- SnS2 (space group I-42d): HSEsol calculated direct gap Eg,dir 2.555 eV; vs measured: SnS2 (CdI2 type (C6), P-3m1): smallest direct gap = 2.88 eV (direct transition, optical absorption)
- rutile HfO2, +1.6% equibiaxial strain in (001), other strain components zero: DFT (PBEsol) hole effective mass (harmonic mean over directions) 2.073 m_e, elastic strain energy 8.642 meV per atom, half-trace of the in-plane stress tensor (compression negative) 7.163 GPa